{"compound": "Ca2ZnWN4", "space_group": "Pmn21", "method": "r2SCAN + spin-orbit coupling", "spin-orbit-induced spin splitting in the valence band [meV]": 0.00, "valence-band spin-splitting coefficient α [eV Å]": 0.06, "CB spin splitting [meV]": 17}
{"compound": "C18H16N4O", "space_group": "C2/c", "method": "r2SCAN + spin-orbit coupling", "spin-orbit-induced spin splitting in the valence band [meV]": 0.00, "valence-band spin-splitting coefficient α [eV Å]": 0.00, "CB spin splitting [meV]": 0.00, "CB spin-splitting coefficient α [eV Å]": 0.00}
{"compound": "NaZnSc(SO4)3", "space_group": "R3c", "method": "r2SCAN + spin-orbit coupling", "spin-orbit-induced spin splitting in the valence band [meV]": 0.00, "CB spin splitting [meV]": 0.00}
{"compound": "Pb3GeBr8", "space_group": "R-3m", "method": "r2SCAN + spin-orbit coupling", "spin-orbit-induced spin splitting in the valence band [meV]": 0.00, "valence-band spin-splitting coefficient α [eV Å]": 0.00, "CB spin splitting [meV]": 0.00, "CB spin-splitting coefficient α [eV Å]": 0.00}
{"compound": "BaCd2(PO4)2", "space_group": "R-3", "method": "r2SCAN + spin-orbit coupling", "spin-orbit-induced spin splitting in the valence band [meV]": 0.00, "valence-band spin-splitting coefficient α [eV Å]": 0.00, "CB spin splitting [meV]": 0.00, "CB spin-splitting coefficient α [eV Å]": 0.00}
{"compound": "K2SeCl8", "space_group": "C2/m", "method": "r2SCAN + spin-orbit coupling", "spin-orbit-induced spin splitting in the valence band [meV]": 0.00, "valence-band spin-splitting coefficient α [eV Å]": 0.00, "CB spin splitting [meV]": 0.00, "CB spin-splitting coefficient α [eV Å]": 0.00}
{"compound": "C10H2F4O2S", "space_group": "P-1", "method": "r2SCAN + spin-orbit coupling", "spin-orbit-induced spin splitting in the valence band [meV]": 0.00, "valence-band spin-splitting coefficient α [eV Å]": 0.00, "CB spin splitting [meV]": 0.00, "CB spin-splitting coefficient α [eV Å]": 0.00}
{"compound": "KTl2ZnF5", "space_group": "Immm", "method": "r2SCAN + spin-orbit coupling", "spin-orbit-induced spin splitting in the valence band [meV]": 0.00, "valence-band spin-splitting coefficient α [eV Å]": 0.00, "CB spin splitting [meV]": 0.00, "CB spin-splitting coefficient α [eV Å]": 0.00}
{"compound": "Tl6TeS2", "space_group": "P31m", "method": "r2SCAN + spin-orbit coupling", "spin-orbit-induced spin splitting in the valence band [meV]": 72, "valence-band spin-splitting coefficient α [eV Å]": 0.92, "CB spin splitting [meV]": 94}
{"compound": "BaLaCdNbO6", "space_group": "P1", "method": "r2SCAN + spin-orbit coupling", "spin-orbit-induced spin splitting in the valence band [meV]": 3, "valence-band spin-splitting coefficient α [eV Å]": 0.09, "CB spin splitting [meV]": 44}
{"compound": "CsRb2TaPo4", "space_group": "I-42m", "method": "r2SCAN + spin-orbit coupling", "spin-orbit-induced spin splitting in the valence band [meV]": 12, "valence-band spin-splitting coefficient α [eV Å]": 0.27, "CB spin splitting [meV]": 7, "CB spin-splitting coefficient α [eV Å]": 0.16}
{"compound": "BiMgGaS4", "space_group": "Imma", "method": "r2SCAN + spin-orbit coupling", "spin-orbit-induced spin splitting in the valence band [meV]": 0.00, "valence-band spin-splitting coefficient α [eV Å]": 0.00, "CB spin splitting [meV]": 0.00, "CB spin-splitting coefficient α [eV Å]": 0.00}
{"compound": "ordered Zr0.5Ti0.5CoSb", "space_group": "Pm", "method": "r2SCAN + spin-orbit coupling", "spin-orbit-induced spin splitting in the valence band [meV]": 0.00, "valence-band spin-splitting coefficient α [eV Å]": 0.06, "CB spin splitting [meV]": 0.00, "CB spin-splitting coefficient α [eV Å]": 0.11}
{"compound": "C12H12B2N4", "space_group": "P21/c", "method": "r2SCAN + spin-orbit coupling", "spin-orbit-induced spin splitting in the valence band [meV]": 0.00, "valence-band spin-splitting coefficient α [eV Å]": 0.00, "CB spin splitting [meV]": 0.00, "CB spin-splitting coefficient α [eV Å]": 0.00}
{"compound": "CsZrF5", "space_group": "P4/mmm", "method": "r2SCAN + spin-orbit coupling", "spin-orbit-induced spin splitting in the valence band [meV]": 0.00, "valence-band spin-splitting coefficient α [eV Å]": 0.00, "CB spin splitting [meV]": 0.00, "CB spin-splitting coefficient α [eV Å]": 0.00}
{"compound": "(C2H10N2)Br2", "space_group": "C2/m", "method": "r2SCAN + spin-orbit coupling", "spin-orbit-induced spin splitting in the valence band [meV]": 0.00, "valence-band spin-splitting coefficient α [eV Å]": 0.00, "CB spin splitting [meV]": 0.00, "CB spin-splitting coefficient α [eV Å]": 0.00}